First-principles data

At the DFT (r2SCAN) level, a (100)-oriented Ru2Si surface (Pnma) (terminated by Si over Ru) shows a work function φ of 4.77 eV.

According to r2SCAN+rVV10, a (0001)-oriented La3HfBi5 surface (P6_3/mcm) (terminated by La3Bi3 over HfBi2) has a work function φ of 3.45 eV.

At the DFT (r2SCAN) level, a (100)-oriented RuIrPdPt surface (P4mm) (terminated by RuPd over IrPt) shows a work function φ of 4.54 eV.

At the DFT (r2SCAN) level, a (100)-oriented HfRh3B surface (Pm-3m) (terminated by HfRh over Rh2B) shows a work function φ of 4.29 eV.

At the DFT (r2SCAN) level, a (001)-oriented La4ZnGa3 surface (I4/mmm) (terminated by ZnGa over 2 La) shows a work function φ of 4.28 eV.

At the r2SCAN+rVV10 level, the (0001) surface of Bi8Se7 (P-3m1) (ending in Se over Bi, Se, Bi, Se, Bi, Bi, Se, Bi, Se, Bi, Se, Bi, Bi, Se, Bi, Se, Bi, Se, Se, Bi, Se, Bi, Se, Bi, Bi, Se, Bi, Se, Bi, Se, Bi, Bi, Se, Bi, Se, Bi, Se and Bi) shows a work function φ of 4.96 eV.

At the DFT (r2SCAN) level, the (110) surface of CrNiB3 (Cmcm) (ending in Cr over Ni) shows a work function φ of 4.52 eV.

At the DFT (r2SCAN) level, the (101) surface of La2Rh3IrGe4 (P-4m2) (ending in half a plane of La over 2 Rh) shows a work function φ of 3.13 eV.

According to DFT (r2SCAN), a (001)-oriented SrRu2SiP surface (I4mm) (terminated by Sr over Si) has a work function φ of 2.55 eV.

According to DFT (r2SCAN), a (001)-oriented DyOs2Si2 surface (I4/mmm) (terminated by half a plane of Dy over Si) has a work function φ of 2.54 eV.

According to DFT (r2SCAN), a (101)-oriented SmPdAl surface (Pnma) (terminated by Sm over Pd) has a work function φ of 2.87 eV.

At the DFT (r2SCAN) level, the (100) surface of Ni2MnGa (Fm-3m) (ending in 2 Ni over MnGa) shows a work function φ of 4.33 eV.